DFT results

Crystal; Space group; Functional; Remark; Excess enthalpy over a mechanical mixture of C2/c MgGeO₃ and C2/c ZnGeO₃ [meV/atom]
Ge₂MgO₆Zn; C2/c, monoclinic; DFT (r2SCAN); doubtful: it includes the strain energy of another functional's geometry; -2.759